First-principles data

compound	symmetry	system	functional	remark	result
orthorhombic AlPSe4	I222, orthorhombic	T = 300 K	r2SCAN+rVV10	-	ω at 50% κph accumulation (100 nm grains) 81 cm-1; ω at 90% κph accumulation (100 nm grains) 188 cm-1
Ca2Ru2O7	Ima2	-	r2SCAN and HSE06	-	C44 78.1 GPa; C55 102 GPa; C66 95.1 GPa
triclinic C26H32N4O8Zn	P-1, triclinic	positive charge carriers (holes)	HSE06 + spin-orbit coupling	The holes are so heavy that they may hop rather than move in bands, which the calculation assumes	maximum power factor divided by relaxation time at room temperature 1.7 ×10¹⁰ W/(m K² s); maximum power factor divided by relaxation time at 600 K 0.97 ×10¹⁰ W/(m K² s); maximum power factor divided by relaxation time at 900 K 0.68 ×10¹⁰ W/(m K² s)
trigonal MgZnSeS	P3m1, trigonal	electron transport	HSE06 + spin-orbit coupling	-	Seebeck coefficient at 600 K and a carrier concentration of 1e+18 cm⁻³ -367 μV K⁻¹; Seebeck coefficient at 600 K and a carrier concentration of 1e+19 cm⁻³ -181 μV K⁻¹; Seebeck coefficient at 600 K and a carrier concentration of 1e+20 cm⁻³ -56 μV K⁻¹